Th3P4 (I-43d); DFT-r2SCAN; E_form -1.63 eV/atom [lab value: formation enthalpy -273 kcal/mol (single crystal, 298 K)]
Hg₁₀LiMoS₈Se₄ (P1); r2SCAN+rVV10; E_form -0.27 eV/atom
Ca₈GeHf₃O₁₆ (P2₁/m); HSEsol; E_form -3.23 eV/atom
C₃HfW₂ (P6₃/mmc); DFT-r2SCAN; E_form -0.44 eV/atom
LiVO3 (Pbcn); r2SCAN+U; E_form -2.41 eV/atom
beta-Bi₂Rh; r2SCAN+rVV10; E_form -0.21 eV/atom
CdMg₂Te₄Zn (I-4); DFT-r2SCAN; E_form -0.81 eV/atom
ErGd₃O₁₄Ti₄ (R-3m); DFT-r2SCAN; E_form -3.61 eV/atom
Rb3CrSe4 (Pnma); r2SCAN+rVV10; E_form -1.06 eV/atom
Cd₆Mg₁₁Se₃₀SnZn₁₂ (P1); HSEsol; E_form -0.99 eV/atom
BiFeO₃ (bismuth ferrite) (P4mm); r2SCAN+U+rVV10; E_form -1.53 eV/atom
Pt (Fm-3m); DFT-r2SCAN; E_form 0.00 eV/atom